Calculated properties

Compound, Symmetry, System, Method, Remark, Result
Na2HOBr, "P21/m, monoclinic", "neutral Li interstitial defect (Li(i)), 30-atom simulation cell, with respect to the elemental phases", GGA-PBEsol, -, E_f 1.10 eV
V2CuGa, "P21/m, monoclinic", -, r²SCAN+SOC, doubtful: it includes the strain energy of another functional's geometry, ΔE_f -0.12 eV per atom
(100)-oriented TiIn2 surface, "Cmmm, orthorhombic", film thickness 8.5 Å, r²SCAN, -, D(E) averaged from about 0.2 eV below to about 0.2 eV above E_F 0.766 states/eV per atom
Sc2TiGa9, P4/mmm, "Si substituting for Ga (site 4 of 4), 1 in 18", vdW-DF2, doubtful: it includes the strain energy of another functional's geometry, ΔE_sub 0.62 eV
Bi2Sb2SeTe5, "Imm2, orthorhombic", -, OFR2, doubtful: it includes the strain energy of another functional's geometry, ΔE_f -0.03 eV per atom
HfZr5GaSb2, Amm2, -, r²SCAN, -, atomic volume 21.9 Å³ per atom
wolframite-type ScTaO4, "P2/c, monoclinic", "Mn incorporated on the Ta sublattice (MnTa), 1/8 substitution", HSE, -, ΔE_sub 7.82 eV
(100)-oriented RuIr2Co surface, "I4/mmm, tetragonal", film thickness 7.5 Å, GGA-PBEsol, doubtful, workfunction 5.31 eV